1. HfSi₂ (space group No. 63), unsupported 1.82-nm-thick nanosheet with (001) faces, made, 10 atomic layers, 300 K, current along [1-10]: r²SCAN (remark: not checked against measurements) ballistic electrical conductance per unit width with a rigid -0.2 eV shift of the Fermi level 5.66 G₀/nm, ballistic electrical conductance per unit width with a rigid -0.1 eV shift of the Fermi level 5.52 G₀/nm, ballistic electrical conductance per unit width with a rigid +0.1 eV shift of the Fermi level 2.89 G₀/nm, ballistic electrical conductance per unit width with a rigid +0.2 eV shift of the Fermi level 1.80 G₀/nm
2. TiSi₂ (space group No. 70), unsupported 2.98-nm-thick nanosheet with (001) faces, made, with a the shortest axis and c the longest, 14 atomic layers, with 5.1 F atoms/nm² adsorbed in an ordered layer on the top face, 300 K, current along [1-10]: r²SCAN (remark: not checked against measurements) ballistic conductance per unit width 17.6 G₀/nm, specific ballistic conductance Gb/A 0.458 ×10¹⁵ S/m², ballistic conductance per unit area relative to bulk 0.737, conductivity relative to bulk at the same constant relaxation time 0.561, fraction of the adsorbate-free film's ballistic conductance along the same lattice direction 0.977